Formula	Symmetry	System	Functional	Remark	Result
Ba6Cd2In	Fmmm, no. 69	-	DFT (LDA)	-	mean surface energy of the equilibrium shape 0.42 J/m²; share of the equilibrium shape on its main form of face 36 %; flatness of the equilibrium shape 1.546; elongation of the equilibrium shape 1.03; sphericity of the equilibrium shape 0.88; formation energy of a 5 nm particle -0.133 eV per atom
Mg2Pd5Sb(201)	Pbam, no. 55	-	DFT (r2SCAN)	-	adsorption energy of whole H2 in r2SCAN -0.25 eV
Fe3Ni4Ga	I4/mmm	-	DFT (r2SCAN)	-	elongation of the equilibrium shape 1; flatness of the equilibrium shape 1.04; mean surface energy of the equilibrium shape 2.08 J/m²; formation energy of a 5 nm particle 0.031 eV per atom; sphericity of the equilibrium shape 0.93
AgMgGaTe3(105)	I-42d, no. 122	-	r2SCAN+rVV10	perhaps lowered by a distortion	surface energy 0.45 J/m2
TaMoB2	Amm2, no. 38	-	DFT (r2SCAN)	-	elongation of the equilibrium shape 1.02; flatness of the equilibrium shape 1; share of the equilibrium shape on its main form of face 54 %; mean surface energy of the equilibrium shape 3.003 J/m²; formation energy of a 5 nm particle -0.450 eV per atom; sphericity of the equilibrium shape 0.93
wurtzite CdTe	P63mc	-	the study of doping limits (r2SCAN+rVV10, against HSE06's band edges)	-	n-type doping limit below the conduction-band bottom -0.24 eV; p-type doping limit above the valence-band top -0.37 eV; lower doping limit -0.37 eV
La10Sn4O3	I4/mmm, no. 139	-	DFT (r2SCAN)	-	density 6.80 g/cm³; energy above competing phases 23 meV/atom; cohesive energy 5.17 eV/atom; states at Fermi level 0.87 per eV per atom
Ca3Sn2O7	Cmc21, no. 36	neutral O vacancy, O-rich regime	r2SCAN0	-	formation energy 5.05 eV